Computed values

With HISS, we obtain for a Si_2O≡Si• defect near the interface of the La-doped HfO2/SiO2/Si(001) stack (0.5 Å deep in Si, interface 1, top SiO2/Si(001) interface) (remark: one site in one model; one charge is only metastable; the same calculation in HSE06 failed its lab check) a trap energy E_T − E_V for the 0/-1 transition, referenced to the Si valence band of 1.46 eV.
With HISS, we obtain for H interstitial close to the Si(001)/Si4O5N2 interface (d = 0.5 Å into Si from interface 2, N-bonded (1) for q = +1, Si-bonded (1) for q = -1) (remark: one site in one model; one charge is only metastable; its depth differs with its charge; the same calculation in HSE06 missed its lab check) a trap energy E_T − E_V for the +1/0 transition, referenced to the Si valence band of 1.73 eV.
Calculations on an O vacancy near the interface of SiO2 on Si(110) (4.7 Å into the amorphous SiO2 from interface 2, at a site bonded to 2 Si) with HISS (remark: one site in one model; one charge is only metastable; the same calculation in HSE06 missed its lab check) yield a trap energy E_T − E_V for the +2/0 transition, referenced to the Si valence band of -0.79 eV and a trap energy E_T − E_V for the +1/0 transition, referenced to the Si valence band of -2.33 eV.
With r2SCAN, we obtain for a Si vacancy defect near the (001) Si/HfO2 interface (0.3 Å into the Si from interface 1, the upper (001) face of Si against HfO2, at a site bonded to 2 O + 2 Si) (remark: one site in one model; one charge is only metastable; includes a wider rearrangement of the stack; not converged with the cell's size; the same calculation in HSE06 missed its lab check) a trap energy E_T − E_V for the 0/-1 transition, referenced to the Si valence band of 1.08 eV, a trap energy E_T − E_V for the 0/-2 transition, referenced to the Si valence band of 0.83 eV and a trap energy E_T − E_V for the -2/-3 transition, referenced to the Si valence band of 1.21 eV.
Calculations on vacant N site near the junction of Si3N4 with the (111) surface of Si (d = 5.1 Å from interface 2 into a-Si3N4, local coordination 3 × Si) with TASK (remark: one site in one model; not converged with the cell's size; the same calculation in HSE06 missed its lab check) yield a trap energy E_T − E_V for the +1/-1 transition, referenced to the Si valence band of 0.94 eV.